With HSE06 (partly with r2SCAN force constants) + T-matrix, we obtain for O at a substitutional site (O_Ge) in Ge (off-site O (O_i-vacancy-like), q = -1, total spin moment 1 μ_B) (remark: not checked against measurements; leaves out scattering by the defect's spin or reorientation; from a small supercell, whose images affect the defect strongly; rough, as an atom is too loosely held to be harmonic) a ν_res for phonon scattering of 1.5 THz.
With PBEsol (partly with r2SCAN force constants) + T-matrix, we obtain for the Cl interstitial (Clᵢ) in diamond (C) (defect charge of -1) (remark: not checked against measurements; from a small supercell, whose images affect the defect strongly) a ν_res for phonon scattering of 7.2 THz.
With r2SCAN + T-matrix, we obtain for H on N's site in wurtzite AlN (P63mc) (charge -2, H relaxed off the site, like an interstitial beside a vacancy) (remark: not checked against measurements; the defect's scattering is probably a little low; a weak resonance can come from the cell's size; its structure depends on the supercell's size) a ν_res for phonon scattering of 4.3 THz.
With r2SCAN + T-matrix, we obtain for a Co-for-B substitution (Co_B) in zincblende BP (charge state +1, 1 unpaired electron) (remark: not checked against measurements; leaves out scattering by the defect's spin or reorientation; rough, as its spin state depends on the k-points) a ν_res for phonon scattering of 3.2 THz.
Calculations on a Sn-for-As substitution (Sn_As) in cubic AsB (F-43m) (defect charge of -1) with PBEsol (partly with r2SCAN force constants) + T-matrix (remark: not checked against measurements) yield a ν_res for phonon scattering of 3.7 THz.
Calculations on a Ba-for-C substitution (Ba_C) in β-CSi (defect charge of +4) with PBEsol (partly with r2SCAN force constants) + T-matrix (remark: not checked against measurements; the defect's scattering is probably a little low; a weak resonance can come from the cell's size; from a small supercell, whose images affect the defect strongly) yield a ν_res for phonon scattering of 2.0 THz.
With r2SCAN + T-matrix, we obtain for H on N's site in wurtzite GaN (P63mc) (neutral, H relaxed off the site, like an interstitial beside a vacancy) (remark: not checked against measurements) a ν_res for phonon scattering of 2.5 THz.
Calculations on an As-for-Ga substitution (As_Ga) in GaInO₄Zn (R3m) (ordered model, charge q = 0) with r2SCAN + T-matrix (remark: not checked against measurements; the real, disordered material conducts heat much less well; rough, as an atom is too loosely held to be harmonic) yield a ν_res for phonon scattering of 1.8 THz.
Calculations on a Be-for-In substitution (Be_In) in InP (defect charge of -1) with HSE06 (partly with r2SCAN force constants) + T-matrix (remark: not checked against measurements; the defect's scattering is probably a little low; a weak resonance can come from the cell's size) yield a ν_res for phonon scattering of 3.3 THz.
With r2SCAN + T-matrix, we obtain for Ta on Al's site in zinc-blende AlAs (F-43m) (neutral, 2 unpaired electrons) (remark: not checked against measurements; leaves out scattering by the defect's spin or reorientation) a ν_res for phonon scattering of 1.8 THz.
Calculations on the H interstitial (Hᵢ) in c-BN (defect charge of -1) with r2SCAN + T-matrix (remark: not checked against measurements; the defect's scattering is probably a little low; a weak resonance can come from the cell's size) yield a ν_res for phonon scattering of 10 THz.
With HSE06 (partly with r2SCAN force constants) + T-matrix, we obtain for interstitial Si in zinc-blende AlP (F-43m) (charge +2) (remark: not checked against measurements; the defect's scattering is probably a little low; a weak resonance can come from the cell's size; rough, as an atom is too loosely held to be harmonic) a ν_res for phonon scattering of 1.3 THz.
With r2SCAN + T-matrix, we obtain for interstitial Ar in diamond cubic Si (Fd-3m) (neutral) (remark: not checked against measurements) a ν_res for phonon scattering of 7.5 THz.
With PBEsol (partly with r2SCAN force constants) + T-matrix, we obtain for a B-for-Sb substitution (B_Sb) in GaSb (defect charge of -2) (remark: not checked against measurements; the defect's scattering is probably a little low; a weak resonance can come from the cell's size; the host's gap nearly or wholly closes in this functional) a ν_res for phonon scattering of 2.6 THz.
Calculations on a Mn-for-Mg substitution (Mn_Mg) in MgO (neutral charge state, spin magnetic moment 5 μ_B) with r2SCAN + T-matrix (remark: not checked against measurements; leaves out scattering by the defect's spin or reorientation) yield a ν_res for phonon scattering of 5.8 THz.
With r2SCAN + T-matrix, we obtain for arsenic vacancies in AsIn (defect charge of +3) (remark: not checked against measurements; the defect's scattering is probably a little low; a weak resonance can come from the cell's size; the host's gap nearly or wholly closes in this functional; a lower structure may have been missed; this charge state may not be the stable one) a ν_res for phonon scattering of 2.4 THz.
Calculations on a Bi-for-Si substitution (Bi_Si) in zincblende GeSi (F-43m) (modeled as ordered, charge state q = +1) with HSE06 (partly with r2SCAN force constants) + T-matrix (remark: not checked against measurements; from a small supercell, whose images affect the defect strongly; the real, disordered material conducts heat much less well) yield a ν_res for phonon scattering of 1.8 THz.
With PBEsol (partly with r2SCAN force constants) + T-matrix, we obtain for Re on Al's site in α-Al2O3 (R-3c) (charge +1, 3 unpaired electrons) (remark: not checked against measurements; the defect's scattering is probably a little low; a weak resonance can come from the cell's size; leaves out scattering by the defect's spin or reorientation) a ν_res for phonon scattering of 4.0 THz.
With PBEsol (partly with r2SCAN force constants) + T-matrix, we obtain for Bi on As's site in zinc-blende GaAs (F-43m) (neutral) (remark: not checked against measurements) a ν_res for phonon scattering of 1.4 THz.
Calculations on the Al interstitial (Alᵢ) in β-N₄Si₃ (P6₃/m) (defect charge of +3) with r2SCAN + T-matrix (remark: not checked against measurements; the defect's scattering is probably a little low; a weak resonance can come from the cell's size; this method makes the pure crystal's conductivity far too high) yield a ν_res for phonon scattering of 4.0 THz.
With PBEsol (partly with r2SCAN force constants) + T-matrix, we obtain for a F-for-O substitution (F_O) in OZn (defect charge of +1) (remark: not checked against measurements; the defect's scattering is probably a little low; a weak resonance can come from the cell's size) a ν_res for phonon scattering of 5.4 THz.
With PBEsol (partly with r2SCAN force constants) + T-matrix, we obtain for the H interstitial (Hᵢ) in InN (defect charge of +1) (remark: not checked against measurements; the defect's scattering is probably a little low; a weak resonance can come from the cell's size; from a small supercell, whose images affect the defect strongly; the host's gap nearly or wholly closes in this functional; rough, as an atom is too loosely held to be harmonic) a ν_res for phonon scattering of 2.1 THz.